Simulation summary

* C₁₇H₁₃ClN₂O in P1̄, triclinic: r2SCAN+rVV10 effective hole mass along a direction 5 degrees from the crystallographic b axis 3.9 m₀, hole mass 8° off the bc-plane normal 5.0 m₀, hole effective mass at 3° from the c* axis 34 m₀
* KTl2SbCl6 in R3: r2SCAN+rVV10 hole eff. mass (ab plane) 4.4 m₀, m_h* (∥ c) 9.7 m₀
* MgCd₂O₃ in Cc, monoclinic: r2SCAN meta-GGA valence-band hole effective mass at an angle of 32° to c 1.9 m₀, hole mass 32° off the bc-plane normal 2.9 m₀, hole mass along the b-axis 3.3 m₀
* Y₆Ge₃S₁₄ in P3, trigonal: r2SCAN meta-GGA hole eff. mass (ab plane) 5.7 m₀, m_h* (∥ c) 14 m₀
* AgCuHfSe3 in Cmcm: r2SCAN meta-GGA hole effective mass along a 0.22 m₀, m_h* (∥ c) 0.90 m₀, hole mass along the b-axis 37 m₀
* Pb₃P₄O₁₃ in P1̄, triclinic: r2SCAN meta-GGA m*_h (15° off [011]) 2.6 m₀, m*_h (24° off [110]) 4.6 m₀, hole mass 23° off the bc-plane normal 12 m₀
* NaZn₄As₃ in R3̄m, rhombohedral: r2SCAN meta-GGA hole eff. mass (ab plane) 0.37 m₀, m_h* (∥ c) 1.9 m₀
* NaPrW₂O₈ in C2/m, monoclinic: r2SCAN meta-GGA hole mass 11° off the bc-plane normal 3.8 m₀, hole mass along the b-axis 5.8 m₀, valence-band hole effective mass at an angle of 11° to c 44 m₀
* FrRa₂Nb₃O₁₀ in P4/mmm, tetragonal: r2SCAN meta-GGA hole eff. mass (ab plane) 1.9 m₀
* SrAlOsO₅ in C2/c, monoclinic: r2SCAN meta-GGA m_h* (∥ c) 0.79 m₀, effective hole mass m_h along the reciprocal axis a* 15 m₀, hole mass along the b-axis 32 m₀
* K₃HoAc₂Se₆ in C2/m, monoclinic: r2SCAN+rVV10 hole effective mass along a 0.92 m₀, hole mass along the b-axis 0.93 m₀, hole effective mass m_h* normal to the (001) plane 3.0 m₀
* GaTi₂V₂Se₈ in Imm2, orthorhombic: r2SCAN meta-GGA hole effective mass along a 3.9 m₀, m_h* (∥ c) 4.3 m₀, hole mass along the b-axis 5.0 m₀
* Gd₂CrSbO₇ in Imma, orthorhombic: r2SCAN+U hole effective mass along a 1.3 m₀, m_h* (∥ c) 1.7 m₀, hole mass along the b-axis 2.7 m₀
* TaP₄S₅Cl₅ in P1̄, triclinic: r2SCAN+rVV10 hole effective mass at 18° from the c* axis 1.6 m₀, effective hole mass along a direction 12 degrees from the crystallographic b axis 5.9 m₀
* Rb₂LiDyCl₆ in P2₁/c, monoclinic: r2SCAN+rVV10 hole effective mass m_h* normal to the (001) plane 2.0 m₀, hole effective mass along a 2.9 m₀, hole mass along the b-axis 3.0 m₀
* SrAl₂(P₂O₇)₂ in P1̄, triclinic: r2SCAN meta-GGA hole effective mass m_h* at 6° from [100] 3.0 m₀, m*_h (6° off [011̄]) 12 m₀, m*_h (10° off [011]) 30 m₀
* Sb(HF₂)F₄ in C2/m, monoclinic: r2SCAN+rVV10 valence-band hole effective mass at an angle of 5° to c 2.2 m₀, hole mass along the b-axis 4.6 m₀, hole mass 5° off the bc-plane normal 16 m₀
* copper chromite in I4₁/amd, tetragonal: r2SCAN+U hole eff. mass (ab plane) 2.8 m₀, m_h* (∥ c) 6.5 m₀
* NaCoIO₆ in P312, trigonal: r2SCAN meta-GGA hole eff. mass (ab plane) 10 m₀, m_h* (∥ c) 16 m₀
* C₁₆H₁₉BrN₂O in P1̄, triclinic: r2SCAN+rVV10 m*_h (17° off [110]) 12 m₀, hole mass 23° off the bc-plane normal 18 m₀, m*_h (22° off [11̄1̄]) 46 m₀
* CsGdHgS₃ in Cmcm, orthorhombic: r2SCAN+rVV10 hole effective mass along a 0.72 m₀, m_h* (∥ c) 2.0 m₀, hole mass along the b-axis 3.5 m₀
* RaSrBr4 in R-3m: r2SCAN+rVV10 hole eff. mass (ab plane) 1.2 m₀, m_h* (∥ c) 1.3 m₀
* AgCuTiSe₃ in P2₁/m, monoclinic: r2SCAN meta-GGA hole mass along the b-axis 0.18 m₀, hole effective mass m_h* at 5° from [100] 0.90 m₀, hole effective mass at 5° from the c* axis 4.5 m₀
* Cs₂PdI₃Br in Amm2, orthorhombic: r2SCAN+rVV10 m_h* (∥ c) 0.97 m₀, hole mass along the b-axis 1.0 m₀, hole effective mass along a 7.3 m₀
* Ca₅SiO₄(AsO₄)₂ in P2₁2₁2₁, orthorhombic: r2SCAN meta-GGA hole mass along the b-axis 40 m₀, hole effective mass along a 41 m₀
* SrMg₂S₃ in P3̄m1, trigonal: r2SCAN meta-GGA hole eff. mass (ab plane) 1.4 m₀, m_h* (∥ c) 0.34 m₀
* C₁₈H₂₄Cl₂N₄O₂ in P1̄, triclinic: r2SCAN+rVV10 hole effective mass m_h* at 9° from [100] 3.4 m₀, valence-band hole effective mass at an angle of 4° to c 15 m₀
* Y₂TiMoO₈ in I4̄, tetragonal: r2SCAN meta-GGA hole eff. mass (ab plane) 3.5 m₀, m_h* (∥ c) 6.2 m₀
* Tl₂Ag₂USe₄ in C2/m, monoclinic: r2SCAN+rVV10 hole mass along the b-axis 2.9 m₀, hole mass 6° off the bc-plane normal 4.5 m₀, valence-band hole effective mass at an angle of 6° to c 7.9 m₀
* CaGeS₂ in Pmn2₁, orthorhombic: r2SCAN meta-GGA m_h* (∥ c) 0.24 m₀, hole effective mass along a 0.45 m₀, hole mass along the b-axis 14 m₀
* C28H26N2O4Ti in C2: r2SCAN+rVV10 hole effective mass m_h* at 15° from [100] 3.0 m₀, hole mass along the b-axis 9.8 m₀, hole effective mass at 15° from the c* axis 27 m₀
* Ca₃SnI₂ in Immm, orthorhombic: r2SCAN+rVV10 hole effective mass along a 0.18 m₀, hole mass along the b-axis 1.2 m₀, m_h* (∥ c) 2.0 m₀